Computed values

Crystal & Symmetry & Case & Theory & Remark & Energy relative to the ordered P3m1 structure [meV atom⁻¹] \\
\hline
Ga2SbAs & P1 & Cm order with 58% unlike pairs & PET-OMat-S (machine-learned potential) & - & -5.515 \\
Nb₃TiSi₂Sn₂ & P6̄m2, hexagonal & - & OFR2 & doubtful: it includes the strain energy of another functional's geometry & 0.071 \\
NbAlHfN₃ & P3̄m1, trigonal & P3̄m1 configuration, 0% heteroatomic pairs & PET-OMAD-S (machine-learned potential) & - & -14.82 \\
Al₆Cu₂CoIr & P3̄m1, trigonal & P3̄m1 configuration, 33% heteroatomic pairs & optB88-vdW & doubtful: it includes the strain energy of another functional's geometry & 0.050 \\
WSSe & P6̄m2, hexagonal & P6̄m2 configuration, 7% heteroatomic pairs & GFN1-xTB (tight binding) & doubtful: it relaxed to a cell whose proportions differ from the given one's by over 8% & 1.529 \\
TiHf₃C₂S₂ & P6̄m2, hexagonal & - & SCAN & doubtful: it includes the strain energy of another functional's geometry & 2.441 \\
ordered Zr₀.₇₅Ti₀.₂₅Sb & P6̄m2, hexagonal & P6̄m2 configuration, 50% heteroatomic pairs & mBEEF & doubtful: it includes the strain energy of another functional's geometry & 0.075 \\
Mg₄BC & P3̄m1, trigonal & P3̄m1 configuration, 0% heteroatomic pairs & HSE12s & doubtful: it includes the strain energy of another functional's geometry & 223.1 \\